DFT results

At the r2SCAN level, Cu substituting for Al at the Σ5 (310)[001] symmetric tilt grain boundary in θ-CuAl2 (1.1 solute atoms per nm²) (remark: may include another fault beside the boundary) shows a minimum Cu–Al separation of 2.44 angstrom, a minimum Cu-Cu internuclear distance of 2.49 angstrom, a Cu solute Bader net charge of -1.40 e and a dilation normal to the GB plane relative to the clean GB of -0.06 angstrom.